Computed values

When a sheet of Po2Bi2S (two layers, turned 180°, Po over Po) is calculated with HSE06+D3, the theoretical smallest direct gap is 1.123 eV and the binding energy of the two layers is 0.186 J/m².
When an isolated sheet of lead zinc selenide (PbZnSe2) is calculated with HSEsol, the theoretical smallest direct gap is 1.084 eV.
When an isolated sheet of lead bismuth sulfide (Pb2Bi2S5) is calculated with HSE06, the theoretical smallest direct gap is 1.440 eV.
When an isolated sheet of calcium indium sulfide (Ca2In2S5) (bilayer, one layer rotated by 180°, S directly above S) is calculated with GW (G₀W₀@r2SCAN), the theoretical smallest direct gap is 2.424 eV.
When an isolated sheet of ordered GaTe0.5Se0.5 is calculated with HSEsol, the theoretical smallest direct gap is 2.050 eV.
We ran HSEsol on an isolated sheet of CaIMgSb (bilayer, one layer rotated by 180°, I directly above Ca) and found that its theoretical smallest direct gap is 2.718 eV.
We ran SCAN+rVV10 on a sheet of PbAt2 (two layers, turned 180°, At over a deeper At) and found that its theoretical smallest direct gap is 2.110 eV.
When a sheet of HfSSe is calculated with PBE0@PBE, the theoretical smallest direct gap is 3.320 eV.
When an isolated sheet of gallium selenide (GaSe) (2L, θ = 0°, Se aligned over a deeper Se atom) is calculated with HSE06+D3, the theoretical smallest direct gap is 2.321 eV and the binding energy of the two layers is 0.186 J/m².
When an isolated sheet of HSe2V is calculated with HSE06+D3, the theoretical smallest direct gap is 2.660 eV.
We ran HSE12s on an isolated sheet of S2Sb2Te (two monolayers in the same orientation, sulfur above tellurium) and found that its theoretical smallest direct gap is 1.472 eV.
When an isolated sheet of FI2La (bilayer, one layer rotated by 180°, I directly above La) is calculated with HSE12, the theoretical smallest direct gap is 4.129 eV.
When an isolated sheet of lead tin selenide (PbSnSe2) is calculated with r2SCAN, the theoretical smallest direct gap is 1.220 eV.
When an isolated sheet of ordered GeSe0.5Te0.5 is calculated with LDA, the theoretical smallest direct gap is 1.073 eV.
We ran HSE06+D3 on an isolated sheet of H2S2Sr (two monolayers in the same orientation, hydrogen above strontium) and found that its theoretical smallest direct gap is 4.863 eV and its binding energy of the two layers is 0.131 J/m².
We ran mTASK on a sheet of Te2Se (two layers, parallel, Te over Se) and found that its theoretical smallest direct gap is 0.856 eV.